Computed values

cubic BaZrO3(110)/orthorhombic GeS(001) junction by r2SCAN+rVV10 with HSE06 band edges -> VBO (film relative to the substrate) -2.80 eV, CBO (film relative to the substrate) 0.19 eV
F-43m InP(100) on Fm-3m MgO(100) by r2SCAN+rVV10 with HSE06 band edges -> VBO (film relative to the substrate) 2.35 eV, CBO (film relative to the substrate) -2.96 eV